Simulation summary

## Ni7PtAl4 (space group Pm)
HSE06 results
calculated VBM–CBM gap: 0.00 eV

## Be5Fe (space group F-43m, No. 216), ↑↓↑↓ spin stacking of (111) planes
PBEsol results
calculated VBM–CBM gap: 0.00 eV